DFT results

When tetragonal MgTiPd in P4/nmm is calculated with HSE06, the average DOS within approximately ±0.4 eV of the Fermi level is 0.465 states/eV per atom. When O-site Se in pyrite iridium(IV) oxide (1-in-16 replacement) is calculated with TM, the average DOS within approximately ±0.4 eV of the Fermi level is 0.574 states/eV per atom. When vanadium-site Fe in orthorhombic Ti5VN3 in Cmmm (1-in-4 replacement) is calculated with PBEsol, the average DOS within approximately ±0.4 eV of the Fermi level is 0.582 states/eV per atom, the electron spin polarization in an energy window around EF is 1.33 %, the total spin moment ms of the cell is 1.482 μ_B and the largest local spin magnetic moment μ_spin is 1.339 μ_B. When Hf-site Mo in trigonal HfTiGe in P31m (1-in-9 replacement) is calculated with HSE06, the average DOS within approximately ±0.4 eV of the Fermi level is 0.337 states/eV per atom.